DFT results

According to r2SCAN+rVV10, monoclinic Cs3KCu2As2 (space group Pm, No. 6) has a ΔH_f of -0.43 eV/atom. According to DFT (r2SCAN), monoclinic HfZr2Pd4P4 (space group Pm, No. 6) has a Hf 5d PDOS per atom integrated over occupied states of 3.0, an occupied Hf 5d band center relative to the Fermi level of -3.42 eV, a Zr 4d PDOS per atom integrated over occupied states of 3.1, an occupied Zr 4d band center relative to the Fermi level of -3.15 eV, a Pd 4d PDOS per atom integrated over occupied states of 9.2 and an occupied Pd 4d band center relative to the Fermi level of -3.96 eV. According to r2SCAN+rVV10, triclinic Fe(C3H6O)2(SCN)2 (space group P-1, No. 2) has a bandgap pressure coefficient α_P of -51.9 meV/GPa, a calculated band-gap deformation potential dE_g/d ln V of 0.70 eV, a calculated V(∂E_g^dir/∂V) of 0.73 eV, a logarithmic derivative of the magnetic moment with respect to volume of -0.03 and a bulk modulus under hydrostatic loading of 13.5 GPa. According to DFT (r2SCAN), orthorhombic Na5GaO4 (space group Pbca, No. 61) has a minimum gallium–oxygen bond distance d_min of 1.85 Å and a minimum sodium–oxygen bond distance d_min of 2.22 Å. At the r2SCAN+rVV10 level, monoclinic Ba6P2Br3Cl (space group C2/m, No. 12) shows a CIELAB lightness of 46, an a* value of -7, a CIE b* of -2 and a metric chroma C*_ab of 7. At the r2SCAN+U level, rhombohedral KLi6UO6 (space group R-3m, No. 166) shows a ΔH_f of -2.50 eV/atom. At the DFT (r2SCAN) level, orthorhombic MgMnZrS4 (space group Imma, No. 74) shows an AFM–PM transition temperature T_N of 48 K, a mean-field transition temperature T_MF of 63 K, a Weiss temperature θ_W of -77 K, an energy width of the spin-wave spectrum of 7.3 meV, a largest spin-wave velocity of 4.4 km s⁻¹ and a slowest magnon speed of 3.1 km s⁻¹. At the DFT (r2SCAN) level, orthorhombic Ni5PtAl6 (space group Cmmm, No. 65) shows a σ_abs/V for a small spherical nanoparticle in water at λ = 400–700 nm of 20 μm²/μm³ and a σ_abs/V for a small spherical nanoparticle in water at λ = 700–1350 nm of 9.5 μm²/μm³. According to DFT (r2SCAN), hexagonal Hf3PtCu2Zn3 (space group P-62m, No. 189) has a minimum copper–zinc bond distance d_min of 2.52 Å, a minimum platinum–zinc bond distance d_min of 2.58 Å and a minimum hafnium–copper bond distance d_min of 2.75 Å. At the r2SCAN+rVV10 level, monoclinic Y6SnTe5 (space group C2/m, No. 12) shows a plasma frequency of 4.25 eV, a root-mean-square Fermi velocity of 6.57 ×10⁵ m/s, a resistivity–mean free path product (ρλ) of 18.8 ×10⁻¹⁶ Ω m², a minimum unscreened plasma frequency of 3.98 eV, a largest principal value of ω_p of 4.41 eV and a figure of merit ρλ along the optimal transport axis of 17.4 ×10⁻¹⁶ Ω m². According to DFT (r2SCAN), cubic Cs4CaHg3F12 (space group Im-3m, No. 229) has a minimum calcium–fluorine bond distance d_min of 2.25 Å, a minimum mercury–fluorine bond distance d_min of 2.28 Å and a minimum cesium–fluorine bond distance d_min of 3.23 Å. According to DFT (r2SCAN), monoclinic Y2PtSn (space group P21/m, No. 11) has an imaginary dielectric function ε_2 (interband only) at 3 eV of 7.8 and an imaginary dielectric function ε_2 (interband only) at 5 eV of 9.9. According to r2SCAN+rVV10, monoclinic Ba3SrNi2 (space group C2/m, No. 12) has a mean Bader charge on barium atoms of 0.61 e, a mean Bader charge on strontium atoms of 0.56 e and a mean Bader charge on nickel atoms of -1.14 e. At the DFT (r2SCAN) level, tetragonal MgAg9Ga2 (space group P4/mmm, No. 123) shows a R(450 nm) of 61 %, a R(550 nm) of 86 %, a R(633 nm) of 92 % and a R(650 nm) of 92 %. At the DFT (r2SCAN) level, monoclinic FeP4 (space group C2/c, No. 15) shows a r2SCAN-calculated gap in the absence of spin-orbit effects of 1.09 eV. In experiments on FeP4 (monoclinic, P21/c), the band gap is 0.32 eV (300 K, thermal gap, twice the resistivity activation energy, resistivity vs temperature). According to r2SCAN+rVV10, PtAu2Bi4 (space group Cmmm) has a density of states at the Fermi level with spin-orbit coupling of 0.44 per eV per atom.